First-principles data

DFT-PBEsol run on SnInAg5Sb (#25), -1.5% isotropic strain within the (001) plane finished: density of states within about 0.2 eV of the Fermi level = 0.321 states/eV per atom, energy relative to the unstrained cell = 2.371 meV/atom, mean in-plane stress, positive in tension = -0.941 GPa
DFT-PBEsol run on rutile WO2 (#136), (001)-plane biaxial strain: +3%, cell clamped out of plane finished: density of states within about 0.2 eV of the Fermi level = 0.243 states/eV per atom